Task: estimate the r²SCAN result for Ge₃La₃Pd₂ [No. 63].
Answer: E_form -1.01 eV per atom

Q: What does r²SCAN give for Al₃Si₂Zr₃ [No. 189]?
A: The intensity reflection coefficient at 450 nm is 50 %, the intensity reflection coefficient at 550 nm is 54 %, the intensity reflection coefficient at 633 nm is 53 % and the intensity reflection coefficient at 650 nm is 52 %.

Q: What does r²SCAN give for PbCrO4 [Pnma]?
A: The electric field gradient Vzz at Pb is 17.8 ×10²¹ V/m², the (Vxx − Vyy)/Vzz at the Pb site is 0.51, the electric field gradient Vzz at Cr is -1.38 ×10²¹ V/m², the (Vxx − Vyy)/Vzz at the Cr site is 0.61, the magnitude of CQ(Cr) is 4.99 MHz and the highest Cr NQR frequency is 2.65 MHz.

Q: What does r²SCAN give for Ir₄V₃W [No. 47]?
A: The ρλ figure of merit along the worst transport axis is 10.3 ×10⁻¹⁶ Ω m².